Calculated properties

According to DFT-r2SCAN, tetragonal Al₄NP₂Bi in P4̄m2 (using the Al₄NP₂Sb cell parameters) has a N(E) within ~0.2 eV of EF of 0.063 states/eV per atom.